| Formula | Space group | Theory | Result |
|---|---|---|---|
| Sc<sub>3</sub>Hf | Imm2 | DFT (r2SCAN) | Sc 3d electron count per atom (filled states) 1.8; scandium 3d band centre (filled states only, Fermi level at zero) -0.96 eV; Hf 5d electron count per atom (filled states) 3.2; hafnium 5d band centre (filled states only, Fermi level at zero) -1.06 eV |
| La<sub>2</sub>RhPt<sub>3</sub>As<sub>4</sub> | P-4m2 | DFT (r2SCAN) | La 5d electron count per atom (filled states) 2.1; lanthanum 5d band centre (filled states only, Fermi level at zero) -3.00 eV; La 4f electron count per atom (filled states) 0.2; lanthanum 4f band centre (filled states only, Fermi level at zero) -2.02 eV; Rh 4d electron count per atom (filled states) 8.3; rhodium 4d band centre (filled states only, Fermi level at zero) -2.30 eV |